Computed values

Task: estimate the HSE result for Ta on Ge's site in diamond-cubic Ge (Fd-3m) (at the measured lattice, charge -1, spin 1, about Td symmetry, nucleus: Ge with 3 Ge at 2.44 Å and 1 Ta at 2.52 Å, 2.52 Å from the atom with the most spin, mean of 4 alike) (remark: the isotropic part lacks core polarization).
Answer: principal ⁷³Ge hyperfine value (smallest in size) 15.7 MHz, principal ⁷³Ge hyperfine value (middle in size) 15.7 MHz and principal ⁷³Ge hyperfine value (largest in size) 16.7 MHz